AsNbNi [P-62m, no. 189] by DFT (LDA) → volume per atom 13.6 A^3/atom